Calculated properties

SCAN run on CaSe4Sn2Zn [P4mm], at p = 4 GPa finished: DOS within ~0.2 eV of EF = 0.188 states/eV per atom
r2SCAN run on Au2CoNiSn4 [C2/m], biaxially strained by -4.5% in the (001) plane finished: cell parameter a = 12.17 angstrom, unit-cell parameter b = 3.935 angstrom, c = 7.424 angstrom, volumetric mass density = 10.89 g/cm³, mean nearest-neighbor separation = 2.551 angstrom, shortest Co–neighbor distance in the first coordination shell = 2.541 angstrom
r2SCAN run on Heusler Au2InTm [Fm-3m] finished: ΔEf = -0.66 eV/atom
GW (G0W0@PBE) run on AlYO3 [P3m1], +2% biaxial strain in the (0001) plane finished: theoretical direct gap Eg,dir = 4.400 eV